Simulation summary

Na2Cu2ZrS4 (space group C2/m), (0 0 1) slab, 13.0 Å film; r²SCAN; ionization potential (IP): 2.7 eV
NaCuZrTe3 (space group Pnma), (1 0 0) slab, 7.4 Å film; HISS; ionization potential (IP): 4.1 eV
CaPbO3 (space group Pnma), (100) surface, 11.8 Å film; MS-B86bl; ionization potential (IP): 6.0 eV
In2SeS (space group Imm2), sheet, 1 layer; PBEsol+D3(BJ); ionization potential (IP): 6.1 eV
MgHg2Te3 (space group Cc), (010) surface, 20.6 Å film; r2SCAN+D3(BJ); ionization potential (IP): 5.3 eV
NaLiZnSe2 (space group C2/m), (1 1 0) slab, 3.8 Å film; r²SCAN; ionization potential (IP): 5.4 eV
trirutile-type nickel tantalate, (1 0 0) slab, 4.7 Å film; HSE12s; ionization potential (IP): 9.2 eV
Ga2Al2P3As (space group P3m1), (11-20) slab, 9.7 Å film; DFT-LDA; ionization potential (IP): 5.7 eV